Task: estimate the DFT-r2SCAN result for Y on C's site in Si2CN4 in Aea2.
Answer: dNN(Y–N) at q = +3 2.34 Å, off-center displacement of Y (charge state +3) 2.25 Å, dNN(Y–N) at q = +2 2.19 Å, off-center displacement of Y (charge state +2) 2.44 Å, dNN(Y–N) at q = +1 2.15 Å and off-center displacement of Y (charge state +1) 2.36 Å